At the GGA-PBEsol level, an ultrathin sheet of gallium triiodide (same cell size and shape as InI<sub>3</sub>) shows a frequency of the lowest Γ-point optical mode (negative values denote imaginary frequencies) of 40.12 1/cm.